Formula, Space group, Case, Method, Result
Ti4ZnGeC2, P-6m2, "fluorine incorporated on the carbon sublattice, 1 in 8", DFT-r2SCAN, lattice parameter along the a axis 3.068 Å; lattice constant c 13.23 Å; average bond length at the dopant site (6 nearest neighbors) 2.229 Å; relative change in volume per atom -0.115 %
ZrPdAg, P6_3/mmc, -, PET-OMAD-S (machine-learned potential), shear modulus (VRH average) 27.25 GPa; E_Hill 76.72 GPa; elastic constant C11 172.0 GPa; elastic constant C12 144.0 GPa; elastic constant C13 96.58 GPa; elastic constant C33 229.9 GPa
MgY3Sc3Se8, R-3m, "neutral vacant selenium site (5-fold site), 30-atom cell", DFT-r2SCAN, average outward relaxation of the first-neighbor shell around the defect -0.069 Å; greatest distance moved by any host atom 0.583 Å
Au3Cu2Ge, P4/mmm, "lead incorporated on the germanium sublattice, 1 in 4", DFT-r2SCAN, lattice parameter along the a axis 3.139 Å; lattice constant c 9.861 Å; average bond length at the dopant site (14 nearest neighbors) 3.112 Å; relative change in volume per atom 3.080 %